With r2SCAN, we obtain for an O atom (bonded to 1 In and 3 Ga; 2.95 Å from the defect) at interstitial H (charge -1; as H on metal; nearest metals Ga at 1.6 Å, In at 2.1 Å, Zn at 2.6 Å, Zn at 3.2 Å and Zn at 3.3 Å) in amorphous InGaZnO4 generated with a cooling rate of 3 K/ps (remark: not checked against measurements; a learned potential made the glass; usually not the lowest form at this charge; includes a lasting rearrangement of the glass; without the cell's charged background, about 0.2 eV higher per unit of positive charge; with the core hole its sign may differ) an initial-state chemical shift of the O 1s binding energy from its mean in the defect-free film of -0.10 eV and a defect-induced initial-state shift in the O 1s binding energy of the same atom of 0.14 eV.